## BaAgCuSi (R3m)
MS-B86bl results
N(E) within ~0.2 eV of E_F: 0.398 states/eV per atom
mean magnitude of the group velocity on the Fermi surface: 6.204 10⁵ m/s

## TiRhCu (C2/c), (010) biaxial strain, ε = +1.5%
DFT-HSE06 results
N(E) within ~0.2 eV of E_F: 0.325 states/eV per atom
strain-induced change in total energy: 6.465 meV atom⁻¹
mean in-plane stress σ_∥ (positive = tensile): 4.890 GPa